First-principles data

r²SCAN run on ScBiRu2O6 (R3), Al substituting for Sc, 1 in 4 finished: substitution energy E_sub = 2.25 eV
r²SCAN run on Ni₃Co₃ZrGe₆ (P31m, No. 157) finished: DOS within ~0.4 eV of EF = 0.593 states/eV per atom
r2SCAN+SOC run on Zn₃Sr (Pmmn, No. 59), Mg substitutional on Zn (site 1 of 2), 8.33% Mg finished: DOS within ~0.4 eV of EF = 0.453 states/eV per atom
HSE06 run on ZrS₂Br₂, neutral missing S atom (site 1 of 2) in a sheet, 30-atom cell (remark: doubtful) finished: electron affinity (EA) = 4.41 eV
r²SCAN run on AlPd₆ (R3̄, No. 148) finished: DOS within ~0.4 eV of EF = 0.992 states/eV per atom
MS0 run on delafossite AgInO2 (R-3m), Ca substituting for Ag, 1 in 7 (remark: doubtful: it includes the strain energy of another functional's geometry) finished: substitution energy E_sub = -3.25 eV
r²SCAN run on InAsS₃, neutral antisite As on the S sublattice (next to 2 As and 1 In) in a sheet, 20-atom cell finished: distance between the outermost atomic planes = 6.556 angstrom, mean outward displacement of first-shell atoms from the defect site = -0.065 angstrom, maximum host-atom displacement Δr_max = 0.102 angstrom
r²SCAN run on Fe₃ZrGe₂ (P6₃/mmc, No. 194), neutral missing Fe atom (14-fold site), 36-atom cell (remark: doubtful) finished: M_tot per cell = 38.84 μ_B